{"compound": "MgSnN2", "space_group": "P3m1", "method": "vdW-DF-C09", "lowest optical phonon at the zone centre (negative if imaginary) [cm⁻¹]": 118.5}
{"compound": "Dy3NiCrSe7", "space_group": "P63", "method": "DFT-PBE", "lattice constant a [Å]": 9.853, "lattice constant c [Å]": 6.669}
{"compound": "Ge2MgO6Zn", "space_group": "R3, No. 146", "method": "DFT (LDA)", "mean electron effective mass [electron masses]": 0.28}
{"compound": "Mg3Ni2O6", "space_group": "R-3c", "method": "PBE+U", "formation energy [eV per atom]": -1.94}